Calculated properties

compound  space group  case  theory  remark  equilibrium activation energy of diffusion by W vacancies, from its most stable site (W-rich) [eV]  equilibrium activation energy of diffusion by W vacancies, from its most stable site (C-rich) [eV]
W2C (ditungsten carbide)  P-31m  indium impurity atoms dissolved, rich limits set by the pure elements or spontaneous vacancies, ignoring other compounds  RPBE on r²SCAN geometries  the same calculation in r2SCAN missed its lab check; this route is in doubt  4.08  4.02